Computed values

formula & symmetry & case & method & remark & result \\
\hline
Hg₃Ti₉CN₂ & P3̄m1 & - & MACE-MPA-0 (machine-learned potential) & - & elastic constant C44 64.78 GPa; Poisson's ratio (Hill average) 0.267; longitudinal speed of sound in a polycrystal 5.091 km/s; transverse speed of sound in a polycrystal 2.869 km/s; elastic Debye temperature 389.0 K \\
Cu₄Pt₅Mo & P4/mmm & - & EAM (force field) & - & elastic constant C44 76.88 GPa; Poisson's ratio (Hill average) 0.383; longitudinal speed of sound in a polycrystal 3.984 km/s; transverse speed of sound in a polycrystal 1.738 km/s; elastic Debye temperature 245.9 K \\
Al₃Pd₂U & P6/mmm & - & PET-OMat-S (machine-learned potential) & not the ground state & elastic constant C44 67.39 GPa; Poisson's ratio (Hill average) 0.277; longitudinal speed of sound in a polycrystal 4.905 km/s; transverse speed of sound in a polycrystal 2.725 km/s; elastic Debye temperature 346.8 K \\
PdCoSrO₆ & P312 & - & PET-OMat-S (machine-learned potential) & - & elastic constant C44 35.24 GPa; Poisson's ratio (Hill average) 0.337; longitudinal speed of sound in a polycrystal 5.273 km/s; transverse speed of sound in a polycrystal 2.615 km/s; elastic Debye temperature 367.9 K \\
PdRhP & P4/nmm & - & SevenNet-l3i5 (machine-learned potential) & - & elastic constant C44 18.95 GPa; Poisson's ratio (Hill average) 0.419; longitudinal speed of sound in a polycrystal 5.042 km/s; transverse speed of sound in a polycrystal 1.883 km/s; elastic Debye temperature 260.0 K \\
Nb2VAu2 & I4/mmm & - & PET-MAD-S 1.6 (machine-learned potential) & - & elastic constant C44 38.25 GPa; Poisson's ratio (Hill average) 0.376; longitudinal speed of sound in a polycrystal 4.136 km/s; transverse speed of sound in a polycrystal 1.846 km/s; elastic Debye temperature 241.8 K \\
Ni₃W₄ & P6/mmm & - & MACE-MPA-0 (machine-learned potential) & - & elastic constant C44 80.45 GPa; Poisson's ratio (Hill average) 0.331 \\
Cr4Al & I4/m & - & PET-OMat-S (machine-learned potential) & - & elastic constant C44 105.4 GPa; Poisson's ratio (Hill average) 0.271; longitudinal speed of sound in a polycrystal 7.097 km/s; transverse speed of sound in a polycrystal 3.978 km/s; elastic Debye temperature 575.3 K \\
GdSb₂O₄Cl & P4/mmm & - & DFT (PBEsol) & - & elastic constant C44 25.57 GPa; largest spin moment on one atom 6.770 μB; Poisson's ratio (Hill average) 0.278; longitudinal speed of sound in a polycrystal 4.636 km/s; transverse speed of sound in a polycrystal 2.570 km/s; elastic Debye temperature 342.3 K \\
TiTa₂Si₃C₆ & P3m1 & - & DFT (PBEsol) & - & elastic constant C44 45.35 GPa; Poisson's ratio (Hill average) 0.322; longitudinal speed of sound in a polycrystal 6.926 km/s; transverse speed of sound in a polycrystal 3.546 km/s; elastic Debye temperature 517.4 K \\
UCsF₆ & R3̄ & - & HSE06 hybrid DFT & - & elastic constant C44 2.96 GPa; largest spin moment on one atom 0.855 μB; Poisson's ratio (Hill average) 0.228; longitudinal speed of sound in a polycrystal 1.725 km/s; transverse speed of sound in a polycrystal 1.024 km/s; elastic Debye temperature 121.8 K \\
AgRb₅As₂ & R3̄m & - & PET-OMat-S+D3(BJ) (machine-learned potential) & - & elastic constant C44 4.31 GPa; Poisson's ratio (Hill average) 0.311; longitudinal speed of sound in a polycrystal 2.558 km/s; transverse speed of sound in a polycrystal 1.339 km/s; elastic Debye temperature 135.7 K \\
HfLu₂SrO₆ & R3̄ & constrained to the SrLa₂HfO₆ lattice & MACE-MPA-0+D3(BJ) (machine-learned potential) & - & elastic constant C44 37.81 GPa; Poisson's ratio (Hill average) 0.235; longitudinal speed of sound in a polycrystal 4.462 km/s; transverse speed of sound in a polycrystal 2.626 km/s; elastic Debye temperature 344.3 K \\
Nb₂Li₂Se₃S & P3m1 & - & PET-OMAD-S (machine-learned potential) & - & elastic constant C44 40.23 GPa; Poisson's ratio (Hill average) 0.240; longitudinal speed of sound in a polycrystal 4.769 km/s; transverse speed of sound in a polycrystal 2.791 km/s; elastic Debye temperature 357.8 K \\
ZrPd5Ag2 & I4/mmm & - & MACE-MPA-0 (machine-learned potential) & - & elastic constant C44 64.12 GPa; Poisson's ratio (Hill average) 0.326; longitudinal speed of sound in a polycrystal 4.312 km/s; transverse speed of sound in a polycrystal 2.189 km/s; elastic Debye temperature 286.3 K \\
Pt₅Co₃ & P4/mmm & - & EAM (force field) & - & elastic constant C44 99.18 GPa; Poisson's ratio (Hill average) 0.370; longitudinal speed of sound in a polycrystal 4.415 km/s; transverse speed of sound in a polycrystal 2.007 km/s; elastic Debye temperature 283.5 K \\